Computed values

## pristine CoSi₂(111) terminated by a complete Si–Co–Si triple layer, surface Co atom (bonded to 7 Si, and to Se of the adsorbate; 0.5 Å below the adsorbate-free surface's top heavy atom) beside reacted H2Se (split into HSe (on Co and Si) and H (on Co)), adsorption density 0.91 nm⁻²
r2SCAN+rVV10 results
remark: other products may be lower
distance from Co to its nearest bonded Si neighbour: 2.29 Å
maximum Co–Si bond length: 2.40 Å
d(Co–Se_ads): 2.45 Å